r2SCAN+rVV10 predicts that the reaction O-H* + O-Y(MeCp)2* → (O)2Y(MeCp)* + MeCpH (later ligand exchange; following O-H* + Y(MeCp)3 → O-Y(MeCp)2* + MeCpH; the grafted Y is bonded to one O and one OH of the surface) on non-crystalline SiO2 bearing 4.1 surface OH groups per nm² (calculated in a cell of 1.45 square nanometers) (remark: one patch of a glass that a learned potential made) has a computed thin-slab band gap with surface states for the product surface after any gaseous product has desorbed of 3.93 eV.

HSE06-D3(BJ)//r2SCAN+rVV10 predicts that the etch step (*Ge)(*Si)(*SiF)GeF + H(g) → (*Ge)(*SiF)GeHF + *Si• (H• breaking the Ge-Si back bond, from the Ge side) on F-terminated Si0.5Ge0.5(100)-(2×1) with one F per dimer atom (at a site with one Ge that starts bonded to F at 1.75, Si at 2.40, Si at 2.47 and Ge at 2.44 Å, whose 2.40 Å bond breaks, 1.22 nm² cell) (remark: its k-points omit Γ, so the gap may be too wide; one random arrangement of the alloy) has a computed thin-slab energy gap before the reaction step, taking surface states into account of 1.82 eV, a slab valence band maximum (VBM) including surface states, relative to vacuum, before reaction of -7.38 eV, an E_LUMO − E_vac of the slab before reaction of -5.55 eV and a computed E_g of the thin slab with adsorbed products, surface states included of 1.05 eV.

HSE06-D3(BJ)//r2SCAN+rVV10 predicts that the etch step (*Ge)2(*GeF)GeF + Br2(g) → (*Ge)2GeBrF + *GeBrF (Br2 breaking the Ge-Ge dimer bond) on (2×1) Ge(100) with one fluorine atom chemisorbed on each atom of the surface dimers (computational cell spanning 1.28 nm² in the surface plane) (remark: its k-points omit Γ, so the gap may be too wide) has a computed thin-slab energy gap before the reaction step, taking surface states into account of 1.75 eV, a slab valence band maximum (VBM) including surface states, relative to vacuum, before reaction of -7.59 eV, an E_LUMO − E_vac of the slab before reaction of -5.84 eV and a computed E_g of the thin slab with adsorbed products, surface states included of 1.73 eV.

HSE06-D3(BJ)//r2SCAN+rVV10 gives the etch step (*NH)2(*O)SiF + HF(g) → (*NH)2SiF2 + *OH (HF breaking the Si-O back bond, with a neighbouring group of the surface as the proton's relay) on NH2/OH/NH-terminated a-Si2N2O (1.7, 3.4 and 3.4 groups/nm², respectively) (at the Si initially coordinated to one F (1.59 Å), one O (1.64 Å) and two N (1.69, 1.71 Å), cleavage of its 1.64 Å bond, 1.18 nm² surface cell) (remark: one patch of a glass that a learned potential made; one site of one small amorphous model; the surface is metastable, as it has a lower form) a computed thin-slab energy gap before the reaction step, taking surface states into account of 5.19 eV, a slab valence band maximum (VBM) including surface states, relative to vacuum, before reaction of -6.20 eV and an E_LUMO − E_vac of the slab before reaction of -1.01 eV.

HSE06-D3(BJ)//r2SCAN+rVV10 predicts that the reaction O-H* + InCp → O-In* + CpH (first ligand exchange) on α-Al2O3(0001) hydroxylated to 15.3 bridging OH/nm² (calculated in a cell of 1.37 square nanometers) has a computed E_LUMO − E_HOMO of the thin slab before the step (surface states counted) of 5.65 eV, a highest occupied orbital energy E_HOMO of the unreacted slab (vacuum level at zero) of -6.32 eV, a vacuum-referenced LUMO level of the slab prior to the reaction of -0.67 eV, a computed E_LUMO − E_HOMO of the thin slab in the TS configuration (surface states counted) of 4.60 eV, a computed thin-slab band gap with surface states for the product surface after any gaseous product has desorbed of 4.35 eV and an ε_HOMO of the product slab relative to the vacuum level after removal of any volatile product of -5.44 eV.

r2SCAN+rVV10 gives the reaction N-H* + SiH3Cl → N-SiH3* + HCl (first ligand exchange) on β-Si3N4(0001) with NH2 at 6.0 × 10¹⁴ cm⁻² and NH at 6.0 × 10¹⁴ cm⁻² (calculated in a cell of 1.50 square nanometers) a computed E_LUMO − E_HOMO of the thin slab before the step (surface states counted) of 3.70 eV and a computed thin-slab band gap with surface states for the product surface after any gaseous product has desorbed of 3.88 eV.

HSE06-D3(BJ)//r2SCAN+rVV10 gives the etch step (*Si)SiI3 + I2(g) → *SiI + SiI4(g) (I2 breaking the last Si-Si back bond; once the site has reacted with 2 HI) on slab of Si(111) whose top-layer atoms are each capped with one H (computational cell spanning 1.15 nm² in the surface plane) (remark: its k-points omit Γ, so the gap may be too wide) a computed thin-slab energy gap before the reaction step, taking surface states into account of 1.82 eV, a slab valence band maximum (VBM) including surface states, relative to vacuum, before reaction of -5.66 eV and an E_LUMO − E_vac of the slab before reaction of -3.83 eV.